* orthorhombic NbGa3B2 (Amm2, no. 38): r2SCAN density 6.20 g cm⁻³, decomposition energy (negative if stable) 66 meV per atom, cohesive energy per atom 4.87 eV atom⁻¹, DOS at the Fermi level 0.30 per eV per atom